| Crystal | Symmetry | Case | experiment | Theory | Calculated widest gap near the Fermi level [eV] | Calculated gap between filled and empty levels [eV] |
|---|---|---|---|---|---|---|
| 1T-titanium(IV) sulfide | - | Se_Ti, 1 out of 9 | undoped TiS2 (C6, P-3m1): optical gap 0.7 eV (298 K, Ti1+xS2, x near 0) | HSE06+D3(BJ) | 1.015 | 1.015 |
| TeOF2 | Pca21 | - | - | B3LYP | 4.581 | 4.581 |